DFT results

At the DFT (PBEsol) level, SrPdGe3 in I4mm shows a formation energy of -0.6 eV/atom.